| compound | system | functional | remark | max. NH3 restoring force [eV/Å] | vertical displacement of NH3 at maximum force [Å] | off-normal angle of the NH3 trajectory as it gets clear of the surface [deg] | lateral kinetic energy of NH3 as it clears the surface [eV] | rotational and vibrational kinetic energy of NH3 on leaving the surface [eV] | kinetic energy of the substrate when the NH3 group clears the surface [eV] |
|---|---|---|---|---|---|---|---|---|---|
| β-Si3N4(0001) with 6.0 NH2 and 6.0 NH per nm², then modified (added HF: 1.3 per nm²) | recoil ejection of NH3 from the surface, kick along the outward normal to the group NH3 as a whole, which has no covalent bonds to the surface and whose N lies 0.64 Å below the highest atom, 1.50 nm² cell at 0 K, one trajectory after a recoil of 0.4487 eV | r2SCAN molecular dynamics | may be off, as the trajectory didn't conserve energy well | 0.23 | 0.59 | 13 | 0.01 | 0.01 | 0.00 |